HISS predicts that MgPb₂Sn₂Se₅ (space group R3m, no. 160) has a calculated direct band gap of 0.504 eV.
MACE-MPA-0 (machine-learned potential) predicts that Ba₃La₄O₉ (space group R3̄, no. 148) has a G_VRH of 30.00 GPa, a Young's modulus E in the Hill approximation of 80.77 GPa, an elastic stiffness coefficient c11 of 140.1 GPa, an elastic stiffness coefficient c12 of 73.19 GPa, an elastic stiffness coefficient c13 of 52.29 GPa and an elastic stiffness coefficient c33 of 151.6 GPa.
vdW-DF3-opt1 gives RhCuAs (space group F4̄3m, no. 216) (remark: without LO-TO splitting) a highest-frequency Γ mode without LO–TO splitting of 237 1/cm.
LAK gives La3Zr2N4 (space group P-3m1) a DOS within ~0.2 eV of EF of 0.409 states/eV per atom.
HSE06 gives CsAg (space group Pm3̄m, no. 221) a calculated energy gap of 0.00 eV.
PET-OMat-S (machine-learned potential) gives PbCdZn6Se8 (space group P-42m) a minimum optical phonon frequency ω_min at the Γ point (imaginary modes negative) of 30.58 1/cm.
HSE06 gives ZnSbP (space group I2₁2₁2₁, no. 24) a V/N of 22.7 Å³ per atom.
In the lab, CdS (P63mc) shows a static permittivity of 9.02 (300 K, for shear acoustic mode). r2SCAN gives wurtzite cadmium(II) sulfide a static k value of 8.9.
B3LYP gives GaBr₂I (space group C2/m, no. 12) a calculated direct band gap of 4.160 eV.
B3LYP predicts that CaB₂GeO₆ (space group R3̄, no. 148) has a V/N of 10.2 Å³ per atom.
LDA predicts that ordered GaTe₀.₂₅Se₀.₂₅S₀.₅ (space group Cm, no. 8) (+2% biaxial strain in the (100) plane, other dimensions held) has an energy relative to the unstrained structure of 6.605 meV per atom and a mean in-plane stress σ∥ (positive = tensile) of 2.225 GPa.
v2-sregTM gives Ti₂NiPd (space group P4mm, no. 99) a DOS within ~0.2 eV of EF of 1.129 states/eV per atom and an average band velocity magnitude at EF of 2.121 10⁵ m/s.